DFT results

- RbKAu₂SeS [Amm2, #38]: LDA (remark: doubtful: it includes the strain energy of another functional's geometry) RbKAu₂S₂–RbKAu₂Se₂ mixing energy (Amm2 endmembers as reference) 5.543 meV/atom